According to PET-OMat-S (machine-learned potential), In3Ga4N6As [Cm] has a θD from the mean sound velocity of 431.1 K.
At the DFT (r2SCAN) level, monoclinic Sc4AsTe4 [C2/m] shows a θD from the mean sound velocity of 292.2 K.
According to PET-OMAD-S (machine-learned potential), tetragonal IrSr2 [I4/mcm] has a θD from the mean sound velocity of 200.3 K.
According to DFT (r2SCAN), orthorhombic InRuCa [Pnma] has a θD from the mean sound velocity of 232.3 K.
At the DFT-PBEsol level, orthorhombic PdSiS [Pca2_1] shows a θD from the mean sound velocity of 452.3 K and a hole effective mass mh* harmonically averaged over directions of 0.366 m0.
At the DFT-PBEsol level, orthorhombic V2TiC2 [Immm] shows a θD from the mean sound velocity of 788.3 K.
According to MEAM (force field), TiNi3 [Pmmn] has a θD from the mean sound velocity of 470.0 K.
According to DFT (r2SCAN), orthorhombic indium arsenate [C222_1] has a θD from the mean sound velocity of 202.9 K.